Calculated properties

At the DFT (r2SCAN) level, PtMn4Ta [F-43m, no. 216] shows a computed band gap of 0.0 eV.

At the hybrid DFT (HSE06) level, MnMg3S4 [P2/c, no. 13] shows a computed band gap of 3.5 eV.

According to DFT (r2SCAN), Mg2Ni2Cu [P4/mbm] has a computed band gap of 0.0 eV.

At the DFT (r2SCAN) level, Cu8Cs3Se6 [C2/m, no. 12] shows a computed band gap of 0.0 eV.

At the hybrid DFT (HSE06) level, SnIn2HgI4 [C2/m, no. 12] shows a computed band gap of 1.3 eV.

At the r2SCAN+U level, Cr3Na3GeO8 [R-3m, no. 166] shows a computed band gap of 3.4 eV.

At the DFT (r2SCAN) level, InPtNiSc [F-43m, no. 216] shows a computed band gap of 0.0 eV.

At the hybrid DFT (HSE06) level, CdCaRbBr5 [C2/c, no. 15] shows a computed band gap of 4.6 eV.